At the PET-OMAD-S (machine-learned potential) level, Cd1 Ga4 P4 Se1 (space group R3m) shows a lowest zone-centre optic mode frequency (negative when imaginary) of 36.62 cm^-1, a lattice thermal conductivity (κ_xx + κ_yy + κ_zz)/3 at 300 K of 11.41 W/mK, a κ_L perpendicular to c at 300 K of 14.70 W/mK, a lattice thermal conductivity κ_L along c at 300 K of 4.827 W/mK and a mean phonon thermal conductivity κ_ph at 300 K, excluding phonon-isotope scattering of 11.87 W/mK. At the HSE06 level, gamma-TiCu (space group P4/nmm) ((110) plane strained biaxially by +3%, remaining dimensions unchanged) shows a lowest zone-centre optic mode frequency (negative when imaginary) of 154.5 cm^-1. According to r²SCAN, rubidium cadmium hydride (Rb3CdH5) (space group I4/mcm) (+1.6% (001) biaxial strain) has a lowest zone-centre optic mode frequency (negative when imaginary) of 31.07 cm^-1, a mean clamped-ion dielectric constant of 2.877, a mean long-wavelength refractive index of 1.696 and a birefringence Δn (n_e − n_o) of 0.021. According to PBEsol, Al1 Ga2 N2 P1 (space group P3m1) has a lowest zone-centre optic mode frequency (negative when imaginary) of 86.72 cm^-1. According to LDA, scandium tin telluride (ScSnTe) (space group P4/nmm) (+1% (001) biaxial strain) has a lowest zone-centre optic mode frequency (negative when imaginary) of 43.87 cm^-1. According to HSE06, C4 Si1 Ta2 Ti1 (space group P3m1) has a lowest zone-centre optic mode frequency (negative when imaginary) of 65.97 cm^-1. At the PBEsol level, vanadium platinum oxide (VPtO4) (space group I4_1md) (remark: not the ground state) shows a lowest zone-centre optic mode frequency (negative when imaginary) of 136.3 cm^-1. According to r²SCAN, the Mg-V-Fe compound MgVFe4 (space group F-43m) (using the MgTiFe4 cell parameters) (remark: doubtful) has a lowest zone-centre optic mode frequency (negative when imaginary) of 150.8 cm^-1.